crystal & space group & case & functional & remark & result & measured \\
\hline
ordered YSc0.5In0.5N2 & I4/mmm, #139 & (100) face, 9.5 Å thick & DFT-PBE & - & mean distance to the nearest neighbour 2.272 Å; distance between the film's outermost nuclei 7.206 Å; shortest distance between two atoms 2.158 Å & - \\
FeIrAl2 & Fm-3m, #225 & Zn(Al) defect, 6.25% Zn-doped & DFT-PBEsol & - & lattice constant a 5.849 Å; mean distance from the doped site to its 8 nearest neighbours 2.535 Å; change in volume per atom 0.172 % & - \\
HgS & - & (110) film, ≈12 Å thick, S → Se substitution at the outermost S sites & DFT (LDA) & - & calculated smallest direct gap 0.282 eV & - \\
ordered W0.5Mo0.5STe & Cm, #8 & sheet, 1L & r²SCAN+D3(BJ) & doubtful & electron affinity 4.7 eV & - \\
NbWAl6 & P4/mmm & neutral Nb vacancy, 32-atom cell & DFT-PBEsol & - & density of states within about 0.4 eV of the Fermi level 0.413 states/eV per atom & - \\
CaCu2ZrSn2 & R3m & (11-20) surface, 4.5 Å film & DFT-PBE & - & ionization potential 3.7 eV & - \\
rutile SnO2 & P42/mnm & (100) surface, 7.2 Å film & HSE06@PBE & doubtful: the step to a band edge, which was taken from another method's bands, may not hold here & ionization potential 9.2 eV & SnO2 (P42/mnm): ionisation energy 7.9 eV (valence band maximum relative to vacuum) \\
ordered Sc0.5In0.5N & R-3m, #166 & (10-10) face, 5.6 Å thick & r²SCAN+D3(BJ) & - & work function 4.7 eV & - \\